Formula  Case  Theory  Remark  Result
bare m-HfO₂(1̄11) surface  recoil ejection of O from the surface, O bonded to 4 Hf atoms of the slab and 1.94 Å lower than the highest atom, initial velocity along the outward normal, 1.31 nm² supercell, T = 0 K  HSE06 on r2SCAN geometries  not checked against measurements  energy cost of removing a neutral oxygen atom with all atomic positions fixed 9.18 eV
fluorinated bixbyite In2O3(111), with 10.1 F per nm²  recoil ejection of F from the surface, F bonded to 2 In atoms of the slab and 0.39 Å lower than the highest atom, initial velocity along the outward normal, 1.78 nm² supercell, T = 0 K  HSE06 on r2SCAN geometries  not checked against measurements  energy cost of removing a neutral fluorine atom with all atomic positions fixed 5.15 eV
β-Si3N4(10-10) with 4.5 NH2 and 4.5 NH per nm²  recoil ejection of N from the surface, kick along the outward normal to the N atom, which has 3 N-Si bonds to the surface and lies 2.70 Å below the highest atom, 1.32 nm² cell at 0 K  RPBE on r2SCAN geometries  not checked against measurements  energy cost of removing a neutral nitrogen atom with all atomic positions fixed 10.47 eV
bare TiN(100) modified by O replacing N (2.8 per square nanometre)  recoil ejection of TiO from the surface, TiO with its bridging ligands kicked collectively along the outward normal, 3 Ti–N + 1 Ti–O + 4 O–Ti bonds to the surface, Ti depth 0.22 Å below the top atom, cell area 0.71 nm², 0 K  r2SCAN+rVV10 on r2SCAN geometries  not checked against measurements  energy cost of removing a neutral TiO group with both fragment and surface held rigid 12.20 eV
initially clean W(110) surface with O at a coverage of 3.5 × 10¹⁴ cm⁻²  recoil ejection of W from the surface, W pushed directly away from the surface along its normal, 10 W-W and 1 W-O bonds holding it, 1.15 Å beneath the uppermost atom, 0.85 nm² cell at 0 K  r2SCAN+rVV10 on r2SCAN geometries  the same calculation in r2SCAN missed its lab check on differences between elements' cohesive energies; the free atom's calculated spin isn't the real one's  energy cost of removing a neutral tungsten atom with all atomic positions fixed 10.97 eV
initially clean Cu(110) surface with Cl at a coverage of 8.4 × 10¹⁴ cm⁻²  recoil ejection of Cu from the surface, Cu pushed directly away from the surface along its normal, 7 Cu-Cu and 2 Cu-Cl bonds holding it, 1.82 Å beneath the uppermost atom, 0.72 nm² cell at 0 K  RPBE on r2SCAN geometries  the same calculation in r2SCAN missed its lab check on differences between elements' cohesive energies  energy cost of removing a neutral copper atom with all atomic positions fixed 3.22 eV
reconstructed amorphous Al₂O₃ with OH  recoil ejection of OH from the surface, entire OH fragment knocked perpendicularly away from the surface, initially held by 1 O–Al bond with its O atom 0.41 Å lower than the highest atom, lateral cell area 1.11 nm², 0 K  r2SCAN meta-GGA  not checked against measurements; a learned potential made the glass  energy cost of removing a neutral OH group with both fragment and surface held rigid 6.23 eV
bare GaN(10-10)  recoil ejection of Ga from the surface, kick along the outward normal to the Ga atom, which has 3 Ga-N bonds to the surface and lies 0.26 Å below the highest atom, 0.99 nm² cell at 0 K  r2SCAN+rVV10 on r2SCAN geometries  not checked against measurements  energy cost of removing a neutral gallium atom with all atomic positions fixed 9.19 eV
bare m-WO₃(001) surface  recoil ejection of O from the surface, outermost O atom with 1 O-W bond to the surface, recoil along the outward surface normal, 1.08 nm² cell, 0 K  PBEsol on r2SCAN geometries  not checked against measurements  energy cost of removing a neutral oxygen atom with all atomic positions fixed 8.37 eV
H-terminated Si(111) (one H per surface Si) after addition of 5.2 HCl per nm²  recoil ejection of SiHCl2 from the surface, recoil group: whole SiHCl₂, direction: outward normal, surface attachment: 1 Si-Si bond, depth of group's Si below highest atom: 2.82 Å, cell: 1.15 nm², temperature: 0 K  r2SCAN+rVV10 on r2SCAN geometries  the same calculation in r2SCAN missed its lab check on differences between elements' cohesive energies  energy cost of removing a neutral SiHCl₂ group with both fragment and surface held rigid 3.24 eV
initially bare α-quartz SiO2(0001), closed by siloxane bridges, then modified (added HCl: 0.7 per nm²)  recoil ejection of SiCl from the surface, kick along the outward normal to the group SiCl as a whole, which has 3 Si-O bonds to the surface and whose Si lies 1.94 Å below the highest atom, 1.44 nm² cell at 0 K  PBEsol on r2SCAN geometries  not checked against measurements  energy cost of removing a neutral SiCl group with both fragment and surface held rigid 15.80 eV
initially bare Mo(110), then modified (added Cl: 4.8 per nm²)  recoil ejection of MoCl2 from the surface, kick along the outward normal to the group MoCl2 as a whole with ligands that it shared with its neighbours, which has 10 Mo-Mo and 4 Cl-Mo bonds to the surface and whose Mo lies 1.82 Å below the highest atom, 0.84 nm² cell at 0 K  r2SCAN+rVV10 on r2SCAN geometries  the same calculation in r2SCAN missed its lab check on differences between elements' cohesive energies  energy cost of removing a neutral MoCl₂ group with both fragment and surface held rigid 10.91 eV
clean Ge(100)-p(2×2) buckled-dimer surface after addition of 3.1 Br atoms per nm²  recoil ejection of Br from the surface, outermost Br atom with 1 Br-Ge bond to the surface, recoil along the outward surface normal, 1.28 nm² cell, 0 K  r2SCAN meta-GGA  this method missed its lab check on differences between elements' cohesive energies  energy cost of removing a neutral bromine atom with all atomic positions fixed 3.22 eV
initially clean Al(110) surface with O at a coverage of 8.9 × 10¹⁴ cm⁻²  recoil ejection of O from the surface, primary knock-on atom O in the topmost position, 2 O–Al bonds to the slab, directed along the normal toward vacuum, 0.90 nm² cell, 0 K  RPBE on r2SCAN geometries  the same calculation in r2SCAN missed its lab check on differences between elements' cohesive energies  energy cost of removing a neutral oxygen atom with all atomic positions fixed 8.05 eV
Ru(0001), with a quarter layer of O in hcp hollows (2×2)  recoil ejection of O from the surface, primary knock-on atom O in the topmost position, 3 O–Ru bonds to the slab, directed along the normal toward vacuum, 1.01 nm² cell, 0 K  r2SCAN+rVV10 on r2SCAN geometries  the same calculation in r2SCAN missed its lab check on differences between elements' cohesive energies  energy cost of removing a neutral oxygen atom with all atomic positions fixed 6.09 eV
initially bare cubic TaN(100), then modified (N replaced by 3 Cl: 1.3 per nm²)  recoil ejection of Cl from the surface, outermost Cl atom with 1 Cl-Ta bond to the surface, recoil along the outward surface normal, 0.77 nm² cell, 0 K  r2SCAN+rVV10 on r2SCAN geometries  not checked against measurements; r2SCAN probably overstates the slab's magnetism  energy cost of removing a neutral chlorine atom with all atomic positions fixed 4.72 eV